Computed values

Q: What does optB88-vdW on rev-vdW-DF2 geometries give for an ordered monolayer of the carboxylic acid C7H5F9O2 (R-COOH → RCOO* + H*, R = 1H,1H,2H,2H-perfluorohexyl, H* on a surface anion) on alpha-phase Al2O3 with a clean exposed (0001) plane (remark: this kind of calculation missed its lab check; at one density or more, includes a rearrangement of the surface; at one density or more, a surface atom has sunk, which raises the work function, and another form may be as low)?
A: The molecular areal density of lowest energy per molecule (candidates 2.04, 2.56 and 3.41) is 2.04 molecules/nm².

Task: estimate the optB88-vdW on rev-vdW-DF2 geometries result for an ordered monolayer of the phosphonic acid C6H7O3P (R-PO(OH)2 → RPO3H* + H*, R = phenyl, H* on a surface anion) on clean β-Ga2O3(010) (remark: this kind of calculation missed its lab check; at one density or more, protons moved, so the layer isn't quite the equation's product; at one density or more, includes a rearrangement of the surface).
Answer: molecular areal density of lowest energy per molecule (candidates 1.46, 2.91 and 4.37) 1.46 molecules/nm²

Q: What does rev-vdW-DF2 give for an ordered monolayer of the silanetriol C18H40O3Si (O-H* + R-Si(OH)3 → O-Si(OH)2R* + H2O, R = octadecyl) on Si(111), with one OH on each top Si atom (remark: this kind of calculation missed its lab check; the silanes aren't cross-linked)?
A: The coverage Γ with the lowest energy per adsorbed molecule (3.13 or 3.91) is 3.13 molecules/nm².

Q: What does BEEF-vdW on rev-vdW-DF2 geometries give for an ordered monolayer of the phosphonic acid C2H7O3P (R-PO(OH)2 → RPO3H* + ½ H2, R = ethyl) on pristine Rh(111) (remark: this kind of calculation missed its lab check)?
A: The molecular areal density of lowest energy per molecule (candidates 3.22, 4.02 and 4.6) is 3.22 molecules/nm².